First-principles data

With PBE+D3(BJ), we obtain for VPBr (P3m1) a net magnetic moment μ of 0.3 μB/atom. Calculations on CdZnO2(11-20) (R3m) (5.1 Å thin film) with DFT (PBE) yield a surface energy of 0.7 J m⁻².